## In1 Mg2 P1 Se2 [P6_3mc]
HSE06 results
calculated least direct gap: 2.47 eV

## Os1 Ta2 [I4/mmm]
r²SCAN results
volume: 16.6 Å³/atom

## Al1 C2 N1 Si2 [Pmn2_1], (0 1 0) slab, another cut
r²SCAN results
surface energy: 2.59 J/m2

## Sb1 Ta1 W1 [P4/nmm]
r²SCAN results
density: 13.10 g/cm³
energy above competing phases: 167 meV/atom
cohesive energy: 6.14 eV/atom
states at Fermi level: 0.57 per eV per atom

## Pt3 Te1 [R-3], (0001) slab
r2SCAN+D4 results
surface energy: 0.40 J/m2

## Ir3 O14 Pb4 Pt1 [R-3m]
r²SCAN results
bulk modulus: 174 GPa

## K1 P4 Pa2 Zr1 [R-3m]
the learned potential PET-MAD, at its own relaxed structure and not DFT's results
volume in a learned potential, at its own relaxed structure: 23.33 Å³ per atom
formation energy in a learned potential, at its own relaxed structures: -1.404 eV per atom
energy above rivals in a learned potential, at its own relaxed structures: 29 meV per atom

## ilmenite-type ZnGeO3
HSE06 results
calculated least direct gap: 4.63 eV

## C1 Hf1 Ta2 [R-3m]
r²SCAN results
magnetic moment: 0.00 μB/atom

## MnIn17Ga18As35S [Pm]
r2SCAN+rVV10 results
bulk modulus: 66 GPa

## Au1 Se2 Tl1 [Cmcm]
r²SCAN results
density: 7.03 g/cm³
cohesive energy: 2.84 eV/atom

## Al4 As8 Hg2 Si1 Sn1 [C2]
an optimally tuned hybrid (PBE-based) results
tuned share of exact exchange at short range: 26.4 %
spread of the Wannier function that it's tuned on: 3.40 Å²

## Bi2 O6 W1 [P321]
r²SCAN results
magnetic moment: 0.00 μB/atom

## N21 Ti19 [Cm], (0 1 0) slab
r²SCAN results
surface energy: 1.38 J/m2

## Ir16 Si9 [Fm-3m]
PBEsol results
formation energy: -0.54 eV/atom

## LaGeSbO6 [P312]
r2SCAN+U, at the ground state's structure results
estimated depth of Ce³⁺'s 5d level below the conduction band: -0.24 eV